First-principles data

| Compound | Symmetry | Method | Crystallographic density Dx [g cm⁻³] |
|---|---|---|---|
| La2Pt2O7 (lanthanum platinum oxide) | Fd-3m | DFT (LDA) | 9.23 |